Simulation summary

crystal & symmetry & case & theory & result \\
\hline
HfNbS$_4$ & - & two-dimensional structure, uniaxial Δa/a$_0$ = +1.2%, with a the shortest lattice vector & DFT (PBE) & density of states within about 0.2 eV of the Fermi level 0.379 states/eV per atom \\
AlSb & P4/mmm & on the lattice of SnSb & LAK & density of states within about 0.2 eV of the Fermi level 0.491 states/eV per atom \\
dhcp Al & - & P = 1.5 GPa & r2SCAN meta-GGA & density of states within about 0.2 eV of the Fermi level 0.360 states/eV per atom; mean Fermi velocity 13.57 10⁵ m/s \\
RuCoSi2 & P4/mmm & at 12 GPa & DFT (PBE) & density of states within about 0.2 eV of the Fermi level 0.431 states/eV per atom \\
SrHfZn$_2$ & P4/mmm & [001] axis strained uniaxially by +2% & DFT (PBEsol) & density of states within about 0.2 eV of the Fermi level 0.586 states/eV per atom; energy relative to the unstrained cell 0.825 meV/atom; uniaxial stress, positive in tension 1.150 GPa \\
ZrAl & Pm-3m & - & DFT (PBEsol) & density of states within about 0.2 eV of the Fermi level 1.120 states/eV per atom; mean Fermi velocity 3.433 10⁵ m/s \\
Hf$_3$Ta$_3$C$_4$ & P-3m1 & P = 5 GPa & LAK & density of states within about 0.2 eV of the Fermi level 0.493 states/eV per atom \\
IrCu$_2$Al$_3$ & Fmm2 & in the unit cell of CoCu$_2$Al$_3$ & DFT (PBE) & density of states within about 0.2 eV of the Fermi level 0.347 states/eV per atom \\
InSb & Pmmn & - & DFT (PBEsol) & density of states within about 0.2 eV of the Fermi level 0.443 states/eV per atom; mean Fermi velocity 10.39 10⁵ m/s \\
ZrN & Fm-3m & in the unit cell of TiN & rSCAN & density of states within about 0.2 eV of the Fermi level 0.252 states/eV per atom; mean Fermi velocity 12.52 10⁵ m/s \\
AgTl & P4/mmm & - & DFT-LDA & density of states within about 0.2 eV of the Fermi level 0.343 states/eV per atom; shear modulus (Hill average) 4.16 GPa; Young's modulus (Hill average) 12.24 GPa; elastic constant C11 74.58 GPa; elastic constant C12 64.99 GPa; elastic constant C13 71.89 GPa \\
MnPtAgSn & F-43m & - & DFT-LDA & density of states within about 0.2 eV of the Fermi level 0.361 states/eV per atom; mean Fermi velocity 6.259 10⁵ m/s; spin polarisation near the Fermi level -1.71 %; largest spin moment on one atom 3.556 μB \\
Sn2PbSi5 & Cmm2 & - & revPBE & density of states within about 0.2 eV of the Fermi level 0.068 states/eV per atom \\
Ca$_2$CuO$_3$ & Immm & [001]–[100] shear strain: +2.4% & DFT (PBEsol) & density of states within about 0.2 eV of the Fermi level 0.117 states/eV per atom; energy relative to the unstrained cell 1.059 meV/atom; shear stress 1.145 GPa \\
CaHfAs$_2$ & R-3m & (0001) plane strained biaxially by -1% & DFT (PBEsol) & density of states within about 0.2 eV of the Fermi level 0.164 states/eV per atom; mean Fermi velocity 6.594 10⁵ m/s; energy relative to the unstrained cell 1.957 meV/atom; mean in-plane stress, positive in tension -1.404 GPa \\
CuZnO$_2$ & P3m1 & P = 12 GPa & r2SCAN+rVV10 & density of states within about 0.2 eV of the Fermi level 0.580 states/eV per atom; mean Fermi velocity 2.427 10⁵ m/s \\